DFT results

r2SCAN + SOC run on KC4O2F2 (space group P2/c) finished: valence-band spin splitting = 0.00 meV, linear-in-k valence-band spin-splitting parameter = 0.00 eV Å, conduction-band spin splitting = 0.00 meV, CB spin-splitting coefficient α = 0.00 eV Å
r2SCAN + SOC run on C3H18ClLaNO13P3 (space group Cc, #9) finished: valence-band spin splitting = 0.00 meV, conduction-band spin splitting = 0.00 meV
r2SCAN + SOC run on LiH2Cl (space group Amm2, #38) finished: valence-band spin splitting = 2 meV, conduction-band spin splitting = 0.00 meV
r2SCAN + SOC run on RbAsClF3 (space group P-1, #2) finished: valence-band spin splitting = 0.00 meV, linear-in-k valence-band spin-splitting parameter = 0.00 eV Å, conduction-band spin splitting = 0.00 meV, CB spin-splitting coefficient α = 0.00 eV Å
r2SCAN + SOC run on Ba7Sb4O (space group C2/m) finished: valence-band spin splitting = 0.00 meV, linear-in-k valence-band spin-splitting parameter = 0.00 eV Å, conduction-band spin splitting = 0.00 meV, CB spin-splitting coefficient α = 0.00 eV Å
r2SCAN + SOC run on silver nitrate (AgNO3) (space group R3m, #160) finished: valence-band spin splitting = 12 meV, linear-in-k valence-band spin-splitting parameter = 0.12 eV Å, conduction-band spin splitting = 0.00 meV
r2SCAN + SOC run on PaSiO4F (space group C2/m, #12) finished: valence-band spin splitting = 0.00 meV, linear-in-k valence-band spin-splitting parameter = 0.00 eV Å, conduction-band spin splitting = 0.00 meV, CB spin-splitting coefficient α = 0.00 eV Å
r2SCAN + SOC run on Ba3SiSe5 (space group Pnma, #62) finished: valence-band spin splitting = 0.00 meV, linear-in-k valence-band spin-splitting parameter = 0.00 eV Å, conduction-band spin splitting = 0.00 meV, CB spin-splitting coefficient α = 0.00 eV Å
r2SCAN + SOC run on CsC3N3Se3 (space group C2/c, #15) finished: valence-band spin splitting = 0.00 meV, linear-in-k valence-band spin-splitting parameter = 0.00 eV Å, conduction-band spin splitting = 0.00 meV, CB spin-splitting coefficient α = 0.00 eV Å
r2SCAN + SOC run on alpha-lithium boron nitride finished: valence-band spin splitting = 0.00 meV, linear-in-k valence-band spin-splitting parameter = 0.00 eV Å, conduction-band spin splitting = 0.00 meV, CB spin-splitting coefficient α = 0.00 eV Å
r2SCAN + SOC run on K3Au3As2 (space group R-3m, #166) finished: valence-band spin splitting = 0.00 meV, linear-in-k valence-band spin-splitting parameter = 0.00 eV Å, conduction-band spin splitting = 0.00 meV, CB spin-splitting coefficient α = 0.00 eV Å
r2SCAN + SOC run on Pb4Zr2Sb2O13 (space group Imm2, #44) finished: valence-band spin splitting = 6 meV, linear-in-k valence-band spin-splitting parameter = 0.16 eV Å, conduction-band spin splitting = 0.00 meV
r2SCAN + SOC run on C13H14FeO5 (space group P-1, #2) finished: valence-band spin splitting = 0.00 meV, linear-in-k valence-band spin-splitting parameter = 0.00 eV Å, conduction-band spin splitting = 0.00 meV, CB spin-splitting coefficient α = 0.00 eV Å
r2SCAN + SOC run on C12H16Cd5Cl2N28O2 (space group P-1) finished: valence-band spin splitting = 0.00 meV, linear-in-k valence-band spin-splitting parameter = 0.00 eV Å, conduction-band spin splitting = 0.00 meV, CB spin-splitting coefficient α = 0.00 eV Å
r2SCAN + SOC run on Ag2Zn(SCN)4 (space group C2/c) finished: valence-band spin splitting = 0.00 meV, linear-in-k valence-band spin-splitting parameter = 0.00 eV Å, conduction-band spin splitting = 0.00 meV, CB spin-splitting coefficient α = 0.00 eV Å
r2SCAN + SOC run on Sc(OH)2Cl (space group P2_1/m, #11) finished: valence-band spin splitting = 0.00 meV, linear-in-k valence-band spin-splitting parameter = 0.00 eV Å, conduction-band spin splitting = 0.00 meV, CB spin-splitting coefficient α = 0.00 eV Å